Simulation summary

The (100) surface of CaZn3Ge2 (C2/m) (14.4 Å film) was studied in DFT (PBEsol), where its WF equals 4.2 eV.
The (110) surface of La2AsSe (P4/mmm) (12.1 Å film) was studied in HSE06 hybrid DFT (remark: doubtful), where its WF equals 2.6 eV.
A (010)-oriented surface of BiPd2Ca2 (C2/c) (film 8.5 angstroms in thickness) was studied in r²SCAN+SOC, where its WF equals 3.5 eV.
Within r2SCAN meta-GGA, a (10-10) thin film of AlPtCa (about 12 Å thick, orientation given in the ordered crystal's axes, with strontium in place of the outermost calcium) is found to have a WF of 2.2 eV.
A (100)-oriented surface of Nb2TaC3 (P4/nmm) (film 9.4 angstroms in thickness) was studied in r2SCAN meta-GGA, where its WF equals 3.8 eV.
Within rVV10, a (11-20)-oriented surface of hcp Sn (P63/mmc) (film 8.4 angstroms in thickness) is found to have a WF of 4.2 eV. In experiments on Sn (phase not stated), the work function is 4.4 eV (value at 0 K).
Within r²SCAN+rVV10, a (100)-oriented surface of VSiSb (P4/nmm) (film 7.0 angstroms in thickness) is found to have a WF of 4.4 eV.
Within HSE06 hybrid DFT, a (100)-oriented surface of ZnCu3Ni4 (I4/mmm) (film 5.9 angstroms in thickness) (remark: doubtful: the cells may be in different spin or electronic states, so their differences needn't come from the stated change) is found to have a WF of 4.9 eV.
A (010)-oriented surface of K2N2Cl (C2/m) (film 6.3 angstroms in thickness) was studied in DFT (PBEsol), where its WF equals 1.8 eV.
Within DFT (PBEsol), the (110) surface of Y3Cu4Si2 (C2/m) (7.6 Å film) is found to have a WF of 3.8 eV.
A (100)-oriented surface of Ni7TaAs2 (I4/mmm) (film 7.3 angstroms in thickness) was studied in DFT (PBEsol), where its WF equals 4.6 eV.
The (101) surface of Sc5ZrAu4 (P4/mmm) (9.8 Å film) was studied in r2SCAN meta-GGA, where its WF equals 3.7 eV.
Within r²SCAN+SOC, a (10-10)-oriented surface of GaScMg (P63/mmc) (film 16.4 angstroms in thickness) is found to have a WF of 3.8 eV.
A (001)-oriented surface of TiSi2-type Al2Ru (film 8.8 angstroms in thickness) was studied in TASK, where its WF equals 4.2 eV.
Within TM, an yttrium substitutional on hafnium in a sheet of Hf3S4Se2 (1 in every 12 substituted) (remark: doubtful) is found to have a WF of 6.4 eV.
A (001) thin film of Cu2NiTi (~10 Å slab cut parallel to {001} of the tetragonal parent structure, with Ag occupying the outermost Cu sites) was studied in r2SCAN meta-GGA, where its WF equals 4.1 eV.
Within HSE06 hybrid DFT, a (110)-oriented surface of GaIrTiMg (F-43m) (film 19.7 angstroms in thickness) is found to have a WF of 4.2 eV.
Within r2SCAN meta-GGA, the (10-11) surface of Y4Pd2Ag (R-3m) (8.4 Å film) is found to have a WF of 2.8 eV.
A (0001)-oriented surface of Zn2PdMg4 (R-3m) (film 7.2 angstroms in thickness) was studied in HSE06 hybrid DFT, where its WF equals 3.5 eV.
Within HSE06 hybrid DFT, the (110) surface of TaNbW2 (P4/mmm) (9.1 Å film) is found to have a WF of 4.9 eV.
Within r2SCAN meta-GGA, a (10-10)-oriented surface of HgPdLa (P-62m) (film 6.7 angstroms in thickness) is found to have a WF of 3.0 eV.
Within r²SCAN+SOC, a (10-10)-oriented surface of TaHfN2 (P-3m1) (film 10.3 angstroms in thickness) is found to have a WF of 2.9 eV.
The (100) surface of Ba3IrO7 (P4/mbm) (7.8 Å film) was studied in r2SCAN meta-GGA, where its WF equals 4.8 eV.
A (0001)-oriented surface of Mo3V4 (R-3m) (film 12.4 angstroms in thickness) was studied in DFT-LDA, where its WF equals 3.6 eV.
Within vdW-DF2, a sheet of SbSe2 (P-3m1) (1 layer) is found to have a WF of 6.0 eV.
Within r2SCAN meta-GGA, a (100)-oriented surface of AgRhTe4 (P2/m) (film 20.5 angstroms in thickness) is found to have a WF of 5.2 eV.
Within r2SCAN meta-GGA, a (110)-oriented surface of AgScLa2 (P4mm) (film 10.0 angstroms in thickness) is found to have a WF of 2.9 eV.
Within HISS, a (110) film of TiTaMnIr (about 9 Å thick, with Pt for the outermost Ir) is found to have a WF of 4.7 eV.
A (100) thin film of Hg5Mn2 (slab thickness of about 10 Å) was studied in HSE06 hybrid DFT, where its WF equals 4.0 eV.
Within r2SCAN meta-GGA, the (10-10) surface of V2Fe3Si (P63/mmc) (8.0 Å film) (remark: doubtful) is found to have a WF of 4.5 eV.
A (0001)-oriented surface of W5Ta2 (R-3m) (film 19.3 angstroms in thickness) was studied in r²SCAN+SOC, where its WF equals 4.2 eV.
Within HSE06 hybrid DFT, a (0001) thin film of CuAg4 (roughly 11 Å in thickness, a {111} face of the cubic parent, outermost silver substituted with palladium) is found to have a WF of 5.2 eV.